Calculated properties

r2SCAN predicts that the lithium silver selenide LiAgSe (space group P-43m) has an atomic volume of 19.7 A^3/atom.
r2SCAN+U gives the lithium chromium oxide Li2CrO3 (space group C2/c) a magnetic moment of 0.00 μ_B/atom.
r2SCAN gives the gadolinium scandium osmium chloride Gd2Sc2OsCl4 (space group C2/c) a ρ of 5.53 g/cm³, an E_compound − E_competing phases of 23 meV per atom and a cohesive energy of the solid of 4.96 eV/atom.
PBE predicts that the barium nickel boride BaNi12B6 (space group R-3m) has a computed band gap E_g of 0.00 eV.
PBE gives TiFeP (space group Pnma) a bulk elastic modulus of 217 GPa.
G0W0 with spin-orbit coupling gives the cesium thallium fluoride CsTl3F4 (space group Cm) a computed band gap E_g of 5.04 eV.
r2SCAN+rVV10 gives the yttrium chromium nitride YCrN2 (space group R-3m) a ρ of 6.17 g/cm³ and a cohesive energy of the solid of 5.80 eV/atom.
PBE gives Ba2MgSb2 (space group Ibam) an atomic volume of 38.2 A^3/atom.
HSE06 predicts that Th(CN2)2 (space group P4/mcc) has a computed minimum direct energy gap of 2.70 eV.
r2SCAN gives the Li-Pt-Bi compound Li3PtBi (space group R3m) a magnetic moment of 0.00 μ_B/atom.
r2SCAN predicts that SrY2H6 (space group P-3m1) has a heat of formation of -0.71 eV/atom.
PBE predicts that the Ba-Rh-Sn compound BaRhSn (space group P4/nmm) has a heat of formation of -0.57 eV/atom.